Simulation summary

Zn-site Ni in tetragonal Be1 P4 Si2 Zn1 (I-4, #82) (in the growth regime where the defect forms most readily) was studied in r2SCAN with HSE06 band edges, where its formation energy for EF in the middle of the band gap equals 0.80 eV.
Within r2SCAN with HSE06 band edges, As on Sb's site in orthorhombic ZnSb (Pbca) (in the growth that favours it most) (remark: further charges may be stable) is found to have a formation energy for EF in the middle of the band gap of 0.36 eV.
The Au vacancy in orthorhombic Au1 Bi1 O3 (Pnma, #62) (in equilibrium with the competing phases the host would decompose into) was studied in r2SCAN+rVV10 with HSE06 band edges, where its formation energy for EF in the middle of the band gap equals 1.93 eV.
P-site N in monoclinic Ca4 P8 Sr1 (C2/m, #12) (Wyckoff position 8j (0.22, 0.35, 0.73), chemical potential limit giving the lowest defect formation energy) was studied in r2SCAN with HSE06 band edges, where its formation energy for EF in the middle of the band gap equals 1.19 eV.